Calculated properties

Be2CuInTe4 [I-42m] | DFT-LDA | bulk modulus 60 GPa
Cs3K3BrCl2I3 [Cm] | DFT (PBEsol) | bulk modulus 13 GPa
ordered In0.25Ga0.75Sb [Pmm2] | SevenNet-0 (machine-learned potential) | bulk modulus 39 GPa
ordered Ta2.5Nb0.5Ru [I4/mmm] | PET-OMAD-S (machine-learned potential) | bulk modulus 211 GPa
LaPdHgGa2 [I-4m2] | DFT (PBEsol) | bulk modulus 94 GPa
InAl5P6 [P3m1] | DFT (PBEsol) | bulk modulus 83 GPa
Ca4Zn2Ni3Ru [Cm] | DFT (PBEsol) | bulk modulus 71 GPa
NaInS2 [R3m] | PET-MAD-S 1.6 (machine-learned potential) | bulk modulus 51 GPa
LiTlS [P3m1] | MACE-MPA-0 (machine-learned potential) | bulk modulus 16 GPa
SeAsPO6F2 [P3] | rVV10 | bulk modulus 29 GPa
Y3AgAu2Cu3In3 [Imm2] | PET-MAD-S 1.6 (machine-learned potential) | bulk modulus 78 GPa
ZrCuGa [P-6m2] | SevenNet-0 (machine-learned potential) (remark: doubtful: it relaxed to a cell whose proportions differ from the given one's by over 8%) | bulk modulus 123 GPa
La3Cd2 [I4/mmm] | HSE06 hybrid DFT | bulk modulus 36 GPa
Cs2TiI2Br4 [I4/mmm] | DFT (PBEsol) | bulk modulus 11 GPa
MgCuCd2Se4 [I-42m] | DFT (PBEsol) | bulk modulus 55 GPa
MoPdZn2 [P4/mmm] | HSE06 hybrid DFT | bulk modulus 167 GPa